Computed values

r²SCAN gives CsAg2F6 (space group P4/m) a density of 4.79 g/cm³, an energy above competing phases of 49 meV/atom, a cohesive energy of 2.98 eV/atom and a states at Fermi level of 0.17 per eV per atom. r²SCAN gives Ba2Mn2NiZn4Ge3As2 (space group I4/mmm) a density of 6.24 g/cm³, a cohesive energy of 3.21 eV/atom and a states at Fermi level of 0.227 per eV per atom. r2SCAN+U gives KMnO2 (space group Cmcm) a density of 3.04 g/cm³ and an energy above competing phases of 49 meV/atom. r²SCAN gives UNb3 (space group P21/m) (NSP calculation) a density of 11.63 g/cm³, a cohesive energy of 6.18 eV/atom and a states at Fermi level of 1.383 per eV per atom. r2SCAN+U predicts that YTiO3 (space group Cc) has a density of 4.81 g/cm³ and an energy above competing phases of 43 meV/atom. GGA-PBEsol predicts that LaYCo2Ru2 (space group P-4m2) has a density of 9.17 g/cm³, an energy above competing phases of 73 meV/atom and a states at Fermi level of 1.14 per eV per atom. r2SCAN+U+rVV10 predicts that BiV3O6 (space group P21/c) has a density of 6.74 g/cm³ and an energy above competing phases of 32 meV/atom. r²SCAN predicts that La2Rh3C2 (space group P1) has a density of 8.62 g/cm³, an energy above competing phases of 56 meV/atom, a cohesive energy of 6.15 eV/atom and a states at Fermi level of 0.27 per eV per atom. r2SCAN+rVV10 gives Rh2Pd3Bi4 (space group P21/m) a density of 12.24 g/cm³, an energy above competing phases of 59 meV/atom, a cohesive energy of 4.10 eV/atom and a states at Fermi level of 0.56 per eV per atom. r²SCAN predicts that Sc4Si3 (space group I-43d) has a density of 3.19 g/cm³, an energy above competing phases of 63 meV/atom, a cohesive energy of 5.07 eV/atom and a states at Fermi level of 0.13 per eV per atom. r2SCAN+rVV10 gives SnGeO (space group P21/m) a density of 6.08 g/cm³, an energy above competing phases of 63 meV/atom, a cohesive energy of 4.37 eV/atom and a states at Fermi level of 0.02 per eV per atom. r2SCAN+U predicts that La2TbScO6 (space group P21/c) (no spin) has a density of 6.64 g/cm³. GGA-PBEsol gives SrAu5Al2As (space group Pmma) a density of 11.52 g/cm³ and a states at Fermi level of 0.28 per eV per atom. r2SCAN+rVV10 gives LaScSnO5 (space group P21/c) a density of 6.17 g/cm³ and a cohesive energy of 6.44 eV/atom. r2SCAN+rVV10 gives ZnBe2Se3 (space group P42/mmc) a density of 4.69 g/cm³, an energy above competing phases of 194 meV/atom and a cohesive energy of 3.64 eV/atom. r²SCAN predicts that Ga6Ge (space group R-3m) (NSP calculation) has a density of 5.08 g/cm³, a cohesive energy of 2.94 eV/atom and a states at Fermi level of 0.363 per eV per atom.